Formula & Case & Theory & Remark & Ns↑ − Ns↓ in the atom's PAW sphere [electrons] & α minus β p-electron population in the atom's PAW sphere [electrons] & l = 2 spin population in the atom's PAW augmentation sphere [electrons] \\
\hline
amorphous InGaZnO4 & In atom (neighbours O at 2.03, 2.13, 2.18 and 2.20 Å; nearest metal Zn at 3.03 Å; 1.82 Å from the defect) with the most spin in its sphere at an O vacancy (charge +1; the missing O was bonded to 2 In, 1 Ga and 1 Zn; nearest metals In at 1.8 Å, In at 2.1 Å, Ga at 2.1 Å, Zn at 2.7 Å and In at 3.1 Å) & LAK on r2SCAN geometries & a learned potential made the glass & 0.085 & 0.074 & 0.006 \\